## InSb (F-43m, #216), in the unit cell of GaSb
DFT (PBE) results
shear modulus (Hill average): 18.34 GPa
Young's modulus (Hill average): 51.40 GPa
elastic constant C11: 101.9 GPa
elastic constant C12: 79.60 GPa
elastic constant C44: 25.60 GPa
experiment: unstrained InSb (zincblende, F-43m): shear modulus = 24.2 GPa (isotropic polycrystal average), Young's modulus = 61.9 GPa (isotropic polycrystal average)